DFT results

Within PBE, Mg3CoAl9Si5 (space group P-62m) is found to have a largest spin moment on one atom of 0.000 μB.
Within PBE, Ba2FeTaO6 (space group Fm-3m) is found to have a largest spin moment on one atom of 3.994 μB.